Computed values

formula, symmetry, functional, result, observed
thenardite-type cadmium orthosilicate, -, DFT-PBE, density ρ 5.77 g/cm^3; formation energy with respect to competing phases 6 meV/atom; energy of cohesion 4.47 eV atom⁻¹, -
Cs4NiO2Br3, P21/m, r2SCAN+U, density ρ 3.87 g/cm^3; formation energy with respect to competing phases 36 meV/atom, -
Zr4P3, R-3m, r2SCAN+rVV10, density ρ 5.49 g/cm^3; energy of cohesion 6.20 eV atom⁻¹; total DOS at the Fermi energy 0.501 per eV per atom, -
alpha-boron suboxide, -, r2SCAN+rVV10, density ρ 2.63 g/cm^3; formation energy with respect to competing phases -42 meV/atom; energy of cohesion 6.57 eV atom⁻¹, "density 2.65 g/cm³ (B4C type, powder, calculated from cell for B12O2, X-ray density)"